Calculations on Hf2N (Pnnm) with r2SCAN yield a nearest neighbours (Hf–N) of 2.23 Å.